Simulation summary

compound	case	functional	remark	ground-state Bader charge of Al [e]	Bader atomic charge q(Al) in the core-hole final state, hole charge counted [e]
amorphous Al2O3 with 7.2 OH per nm²	surface Al atom (bonded to 4 O, and to Cl of the adsorbate; 1.5 Å below the adsorbate-free surface's top heavy atom) beside reacted HCl (split into Cl (on Al) and H (on O)), coverage 0.90 per nm²	r2SCAN on r2SCAN+rVV10 geometries	one small patch, and a learned potential made the glass; the surface is metastable, as it has a lower form; other products may be lower	2.48	2.86